Simulation summary

Crystal  Case  Method  Remark  Result
Si–Si bond cleavage in the silicon cluster model Si(SiH<sub>3</sub>)<sub>2</sub>F-SiH<sub>3</sub> by OH⁻ in the presence of N(CH<sub>3</sub>)<sub>4</sub>⁺ in aqueous solution  associative mechanism, 3 additional explicit waters, preformed etchant complex at 1 mol/L  ωB97M-V/SMD//B3LYP-D4  this method missed its lab check; a structure keeps a stray imaginary mode  relative electronic energy of TS1 (Si–O formation and H transfer, separated reactants set to zero) -45.9 kJ mol⁻¹
aqueous cleavage of the Si-O bond of Si(OH)3-OH by acetic acid  3 additional explicit water molecules, 1 M etchant, associative mechanism  ωB97M-V/SMD//B3LYP-D4  this method missed its lab check; no saddle was found, so a constrained structure stands in for it  TS1 electronic energy relative to the free reactants (Si-O bond forms) 20.5 kJ mol⁻¹
wet-etch step in which aqueous F⁻ breaks the Sn-O bond of the SnO<sub>2</sub> cluster model Sn(OH)<sub>3</sub>-OSn(OH)<sub>3</sub>  plus 4 explicit H2O, etchant conc. 1 M, route beginning with attachment of the incoming group to the metal  ωB97M-V/SMD//B3LYP-D4  this method missed its lab check; includes the metal's uptake of water; the metal may hold too few waters; forms with a further bridge, which can be much lower, were left out  TS1 electronic energy relative to the free reactants (Sn-F bond forms) -154.6 kJ mol⁻¹; electronic energy ΔE of the intact-bond intermediate with a new non-aqua ligand on the metal, measured from the isolated reactants -219.2 kJ mol⁻¹; electronic energy of the second saddle point (Sn-O breaking) relative to the separated-reactant asymptote -166.2 kJ mol⁻¹
HF<sub>2</sub>⁻-mediated Ge–O bond scission in the SiGe model cluster GeH(SiH<sub>3</sub>)<sub>2</sub>-OH in water  3 additional explicit water molecules, 1 M etchant, associative mechanism  ωB97M-V/SMD//B3LYP-D4  this method missed its lab check; no saddle was found, so a constrained structure stands in for it  TS1 electronic energy relative to the free reactants (Ge-F bond forms) -5.5 kJ mol⁻¹; TS3 electronic energy (Ge-O bond breaks, vs. free reactants) -31.1 kJ mol⁻¹
the aqueous cleavage of the Ge-Si bond of GeH(SiH3)(OH)-SiH3 (a cluster model of SiGe) by NH2O⁻  3 further explicit waters, etchant at 1 mol/L, direct path with no adduct  ωB97M-V/SMD//B3LYP-D4  this method missed its lab check; no saddle was found, so a constrained structure stands in for it  E(TS1) − E(separated reactants), Ge–O made and Ge–Si broken 25.7 kJ mol⁻¹